{"formula": "Ce₂Ru₂Zn", "sg": "No. 71", "xc": "r2SCAN", "average DOS within approximately ±0.2 eV of the Fermi level [states/eV per atom]": 1.195}
{"formula": "Cd₂Be₂S₃Se", "sg": "No. 160", "xc": "r2SCAN", "theoretical lowest direct band-gap energy E_dir [eV]": 2.106}
{"formula": "MgAg₂GeS₄", "sg": "No. 121", "xc": "PET-OMAD-S (machine-learned potential)", "V/N [A^3/atom]": 21.8}
{"formula": "CaLa₂Cd₃", "sg": "No. 123", "xc": "SevenNet-0 (machine-learned potential)", "remark": "without LO-TO splitting", "highest-frequency Γ mode without LO–TO splitting [cm⁻¹]": 129}